| crystal | system | functional | remark | lattice relaxation energy for electron capture by the +2 charge state [eV] |
|---|---|---|---|---|
| cubic GaAs | P at the Ga position | hybrid DFT (HSE06) | unreliable, as a larger cell changes the relaxation energy greatly | 0.21 |